crystal, system, theory, remark, result
"hydroxylated α-cristobalite SiO2(101) (single silanols, 4.9 OH/nm²)", "surface O atom (bonded to Si, and to Si of the adsorbate; 0.1 Å above the adsorbate-free surface's top heavy atom) beside the adsorbed product of the step O-SiH2(SiH3)* + O3 → O-SiH(SiH3)(OOOH)* (earlier: Si3H8 binds at O-H and loses SiH3 as SiH4), 0.61 nm⁻² coverage", r2SCAN ΔSCF on r2SCAN+rVV10 geometries, "its lab check passed, but had no case like this; the product may have lower forms", BE(O 1s) relative to E_vac of the surface prior to adsorption (single-line experimental calibration) 537.78 eV; EB(O 1s) − EB(substrate O 1s) -0.19 eV; O 1s initial-state shift vs. the substrate line -0.10 eV; O 1s final-state shift vs. the substrate line -0.09 eV
hydroxylated m-HfO2(001) at a bridging OH coverage of 7.6 nm⁻², "surface O atom (bonded to H and 2 Hf, and to Hf of the adsorbate; 0.2 Å above the adsorbate-free surface's top heavy atom) beside intact adsorbed HfCp(NMe2)3, 0.95 nm⁻² coverage", PBEsol ΔSCF on r2SCAN+rVV10 geometries, "its lab check passed, but had no case like this; partly dissociated, with a bond stretched by over 18%; at best metastable, as a reacted form is lower", BE(O 1s) relative to E_vac of the surface prior to adsorption (single-line experimental calibration) 536.73 eV; EB(O 1s) − EB(substrate O 1s) 1.33 eV
pristine wurtzite ZnO(10-10), "O atom (in C4H10AlO; bonded to C and Al, and to Zn of the surface) of the adsorbed product of the step AlMe2(OiPr) → AlMe(OiPr)* + Me*, 0.75 nm⁻² coverage", HSE06 ΔSCF on r2SCAN+rVV10 geometries, "its lab check passed, but had no case like this; the product may have lower forms", BE(O 1s) relative to E_vac of the surface prior to adsorption (single-line experimental calibration) 536.80 eV; EB(O 1s) − EB(substrate O 1s) 1.43 eV